crystal & space group & case & functional & remark & result \\
\hline
2H-aluminium nitride & - & platinum at an interstitial site, at the lowest point of the migration energy curve & hybrid DFT (HSE06) & not checked against measurements & defect relaxation volume for q = 0 19.2 Å3 \\
zincite (zinc monoxide) & - & substitutional fluorine impurity at the oxygen site, lowest-energy configuration for each charge state & DD-r2SCAN & not checked against measurements & charge-state +1 relaxation volume, Fermi level pinned to the valence band edge 5.5 Å3; relaxation volume (charge state +1, electron reservoir at the CBM) 8.0 Å3; gradient of formation energy against tensile biaxial strain, (001) plane, charge +1, p-type limit (E_F at VBM) -72 meV/%; rate of change of formation energy with axial tensile strain, stress applied along [100] only, charge +1, electron chemical potential at the valence band maximum -20 meV/% \\
zircon (ZrSiO₄) & - & substitutional chlorine impurity at the oxygen site complexed with an oxygen vacancy defect, at the lowest point of the migration energy curve & DFT-PBEsol & not checked against measurements & charge-state +3 relaxation volume, Fermi level pinned to the valence band edge 9.7 Å3; relaxation volume (charge state +3, electron reservoir at the CBM) 22.1 Å3 \\
Pt2Al3 & P-3m1 & interstitial Al & DFT (r2SCAN) & - & Ω_rel (supercell size: 180 sites) 5.8 Å3; shortest defect–Al distance 2.71 angstrom; Q_Bader(Al), defect atom 1.78 e \\
theta-Al2O3 & C2/m & interstitial Mg, in the lowest form on its migration path & DFT-PBEsol & a rival form or path lies close; not checked against measurements & charge-state +2 relaxation volume, Fermi level pinned to the valence band edge 11.5 Å3; relaxation volume (charge state +2, electron reservoir at the CBM) 25.9 Å3 \\
zinc-blende carborundum & - & substitutional iridium impurity at the silicon site, lowest-energy configuration for each charge state & DD-r2SCAN & not checked against measurements & defect relaxation volume for q = 0 6.0 Å3; biaxial strain coefficient of the defect formation energy ((001) plane, tensile positive), lowest value over all orientations, charge state 0 -146 meV/%; max. slope of formation energy vs. (001) biaxial tensile strain across orientational variants of the defect, charge 0 -63 meV/%; minimum ∂E_form/∂ε over orientations, uniaxial tension along [110] with lateral relaxation, charge state 0 -78 meV/%; dE_f/dε for uniaxial stress ∥ [110] (ε > 0 in tension, q = 0, max. over orientations) -33 meV/% \\
monoclinic hafnium(IV) oxide & - & hafnium self-interstitial, lowest-energy configuration for each charge state & hybrid DFT (HSE06) & not checked against measurements & charge-state +3 relaxation volume, Fermi level pinned to the valence band edge 18.7 Å3; relaxation volume (charge state +3, electron reservoir at the CBM) 18.9 Å3 \\
zinc-blende SiGe & F-43m & interstitial Ni, an ordered alloy, in the lowest form on its migration path & DFT-PBEsol & not checked against measurements & defect relaxation volume for q = 0 5.1 Å3 \\
HfZrO4 & Pc & vacancy of O next to interstitial H, an ordered alloy, in its lowest form at each charge & hybrid DFT (HSE06) & not checked against measurements & charge-state -2 relaxation volume, Fermi level pinned to the valence band edge 2.2 Å3; relaxation volume (charge state -2, electron reservoir at the CBM) -1.3 Å3 \\
CoSi2 & Fm-3m & off-center Hf on Co's site & DFT (r2SCAN) & - & Ω_rel (supercell size: 192 sites) 16.1 Å3; shortest defect–Si distance 2.46 angstrom; displacement of the Hf defect atom from its site center 0.96 angstrom; Q_Bader(Hf), defect atom 1.23 e \\
C & Fd-3m & Al on C's site next to interstitial H, in its lowest form at each charge & DFT (r2SCAN) & the pair may not be bound & charge-state -1 relaxation volume, Fermi level pinned to the valence band edge 15.3 Å3; relaxation volume (charge state -1, electron reservoir at the CBM) 14.5 Å3; lowest (most negative or least positive) strain derivative of the formation energy among defect orientations, (001) biaxial tension, charge state -1, Fermi level at the valence band maximum -817 meV/%; (dE_f/dε_∥)_max over orientations, (001) biaxial strain, tension positive, q = -1, E_F = E_VBM -671 meV/%; strain sensitivity of the defect formation energy under [110] uniaxial tensile stress, signed minimum over orientations (q = -1, Fermi level at VBM) -517 meV/%; formation energy change per unit tensile strain under [110] uniaxial stress, highest value over orientations, q = -1, E_F at the valence band maximum -284 meV/% \\
bixbyite diindium trioxide & Ia-3 & fluorine at an interstitial site, at the lowest point of the migration energy curve & DFT-PBEsol & not checked against measurements & charge-state -1 relaxation volume, Fermi level pinned to the valence band edge 6.4 Å3; relaxation volume (charge state -1, electron reservoir at the CBM) 1.1 Å3 \\
beta-trisilicon tetranitride & - & substitutional manganese impurity at the silicon site, lowest-energy configuration for each charge state & DD-r2SCAN & not checked against measurements & defect relaxation volume for q = 0 4.3 Å3 \\
fcc aluminium & - & substitutional zinc atom & DFT (r2SCAN) & the same calculation in PBEsol missed its lab check & Ω_rel -1.2 Å3; slope of the defect formation energy versus biaxial strain in the (111) plane (tensile positive) 8 meV/%; dE_f/dε (uniaxial stress ∥ [100], tensile ε > 0) 2 meV/% \\
indium gallium zinc oxide & P2/m & substitutional tin impurity at the indium site complexed with a zinc vacancy defect, cation-ordered structure, lowest-energy configuration for each charge state & DD-r2SCAN & not checked against measurements & charge-state -1 relaxation volume, Fermi level pinned to the valence band edge -3.2 Å3; relaxation volume (charge state -1, electron reservoir at the CBM) -6.9 Å3; gradient of formation energy against tensile biaxial strain, (001) plane, charge -1, p-type limit (E_F at VBM) -40 meV/%; rate of change of formation energy with axial tensile strain, stress applied along [100] only, charge -1, electron chemical potential at the valence band maximum -10 meV/% \\
bcc wolfram & - & vacancy, at the lowest point of the migration energy curve & RPBE & the same calculation in PBEsol missed its lab check & Ω_rel -5.4 Å3 \\
rhodium aluminide & Pm-3m & nitrogen at an interstitial site & DFT (r2SCAN) & another form has nearly the same energy & Ω_rel (supercell size: 216 sites) 11.4 Å3; shortest defect–Al distance 1.78 angstrom; Q_Bader(N), defect atom -1.80 e \\
hexagonal close-packed elemental ruthenium & - & substitutional manganese atom complexed with the vacancy, at the lowest point of the migration energy curve & RPBE & a rival form or path lies close; the same calculation in PBEsol missed its lab check & Ω_rel -5.0 Å3 \\
diamond-cubic germanium & Fd-3m & substitutional phosphorus atom, lowest-energy configuration for each charge state & DD-r2SCAN & - & charge-state +1 relaxation volume, Fermi level pinned to the valence band edge -3.1 Å3; relaxation volume (charge state +1, electron reservoir at the CBM) 4.7 Å3; gradient of formation energy against tensile biaxial strain, (001) plane, charge +1, p-type limit (E_F at VBM) 18 meV/%; rate of change of formation energy with axial tensile strain, stress applied along [110] only, charge +1, electron chemical potential at the valence band maximum 9 meV/% \\
bcc columbium & - & substitutional silver atom & RPBE & the same calculation in PBEsol missed its lab check & Ω_rel -0.4 Å3; slope of the defect formation energy versus biaxial strain in the (110) plane (tensile positive) 2 meV/%; dE_f/dε (uniaxial stress ∥ [100], tensile ε > 0) 1 meV/% \\
tetragonal germanium(IV) oxide & - & oxygen vacancy defect complexed with an oxygen vacancy defect, lowest-energy configuration for each charge state & DFT (r2SCAN) & not checked against measurements & defect relaxation volume for q = 0 2.4 Å3; dE_f/dε for biaxial strain in the (001) plane, tension positive, q = 0 -114 meV/%; formation energy change per unit tensile strain under [100] uniaxial stress, defect charge 0 -30 meV/% \\
Rh & Fm-3m & P on Rh's site & RPBE & the same calculation in PBEsol missed its lab check & Ω_rel -1.9 Å3; slope of the defect formation energy versus biaxial strain in the (111) plane (tensile positive) 43 meV/%; dE_f/dε (uniaxial stress ∥ [100], tensile ε > 0) 12 meV/% \\
titanium monoaluminide & P4/mmm & V_Ti–B complex, 4 Ti and 8 Al around the boron atom & DFT (r2SCAN) & run without spin, though r2SCAN would give the crystal moments; rough, from a coarse k-mesh & Ω_rel -9.8 Å3 \\
cubic yttrium sesquioxide & Ia-3 & substitutional aluminum impurity at the yttrium site, lowest-energy configuration for each charge state & DD-r2SCAN & not checked against measurements & charge-state +1 relaxation volume, Fermi level pinned to the valence band edge -11.6 Å3; relaxation volume (charge state +1, electron reservoir at the CBM) -7.0 Å3 \\